First-principles data

optB86b-vdW gives orthorhombic LiSrSb in Pnma an E_f of -1.0 eV/atom.
r2SCAN meta-GGA gives orthorhombic K4Zn4BiP3 in Pmm2 a net spin moment of 0.0 μ_B/atom.
G₀W₀@r2SCAN, before the exciton gives monoclinic ZnBe(SeCN)4 in P21 a calculated QP gap Eg (G₀W₀, no e–h interaction) of 6.04 eV.
HSE06 hybrid DFT predicts that rhombohedral Th3P2N2 in R-3m has a calculated VBM–CBM gap of 1.4 eV.